DFT results

Crystal	Space group	Case	Method	Remark	Calculated band gap [eV]	experimental value
YScSi2O7	C2	+1% biaxial strain in the (010) plane	GW (G0W0@PBEsol)	-	7.4	-
SiGe3	C2/m, #12	-	DFT-PBEsol	-	0.3	-
alpha-CoI2	P-3m1	-	LDA (VWN)	not the ground state	0.0	-
GaAs	F-43m, #216	lattice fixed to that of GaP	PBEsol0	-	2.5	unstrained GaAs (sphalerite, F-43m): band gap = 1.42 eV (298 K)
Ga2NAs	P3m1, #156	under biaxial strain of -1.2% in the (0001) plane	DFT-HSE06	-	0.0	-
Na2O	Pn-3m, #224	lattice fixed to that of Ag2O	LDA+U	-	0.8	-
HfSi2O6	C222, #21	-	DFT-HSE06	-	6.7	-
PtZrS4	P2/m, #10	+3% uniaxial deformation along [010]	GW (G0W0@PBE)	-	1.2	-